Formula; Symmetry; System; Functional; Result
MgSiSb₂; P3m1, no. 156; -; DFT-r2SCAN; "density of states N(E) averaged over approximately E_F ± 0.2 eV 0.341 states/eV per atom; mean Fermi velocity ⟨v_F⟩ 3.325 10⁵ m/s"
ZrGeSb; P4/nmm, no. 129; -; DFT-PBE; density of states N(E) averaged over approximately E_F ± 0.2 eV 0.364 states/eV per atom
Ge₂ZrNbO₆; Pmm2, no. 25; -; optB88-vdW; density of states N(E) averaged over approximately E_F ± 0.2 eV 0.238 states/eV per atom
Ti₇Nb₂; P6̄m2, no. 187; under uniaxial strain of +1.6% in the [0001] direction, other dimensions fixed; DFT-PBE; "density of states N(E) averaged over approximately E_F ± 0.2 eV 1.315 states/eV per atom; E_strained − E_unstrained 2.210 meV per atom; stress along the uniaxial loading direction (positive for tension) 3.566 GPa"
Cs₂HfZrBr₆; P3̄m1, no. 164; -; RPBE; density of states N(E) averaged over approximately E_F ± 0.2 eV 0.554 states/eV per atom
bcc In; -; -; DFT-PBEsol; "density of states N(E) averaged over approximately E_F ± 0.2 eV 0.465 states/eV per atom; mean Fermi velocity ⟨v_F⟩ 14.97 10⁵ m/s"
MnFe₃B₄; Pm, no. 6; -; PW91; "density of states N(E) averaged over approximately E_F ± 0.2 eV 0.610 states/eV per atom; near-E_F spin polarization -65.93 %; largest local spin magnetic moment μ_spin 1.719 Bohr magnetons"
MnGa₂SiO₆; P6̄m2, no. 187; -; DFT-PBEsol; "density of states N(E) averaged over approximately E_F ± 0.2 eV 0.150 states/eV per atom; near-E_F spin polarization 3.63 %; largest local spin magnetic moment μ_spin 3.884 Bohr magnetons"
Ti4CdSnC2; P-6m2; +1.2% biaxial strain in the (0001) plane; DFT-PBE; density of states N(E) averaged over approximately E_F ± 0.2 eV 0.403 states/eV per atom
ordered Ta₀.₂Nb₀.₈C; P6̄m2, no. 187; lattice fixed to that of TaNb₄N₅; DFT-PBEsol; density of states N(E) averaged over approximately E_F ± 0.2 eV 0.737 states/eV per atom
CuS₂; Pnnm, no. 58; +1.5% [100] uniaxial strain; DFT-PBEsol; density of states N(E) averaged over approximately E_F ± 0.2 eV 0.442 states/eV per atom
ZrTaCoSi₂; I4̄m2, no. 119; -; WC; "density of states N(E) averaged over approximately E_F ± 0.2 eV 0.696 states/eV per atom; near-E_F spin polarization -1.89 %; largest local spin magnetic moment μ_spin 1.121 Bohr magnetons"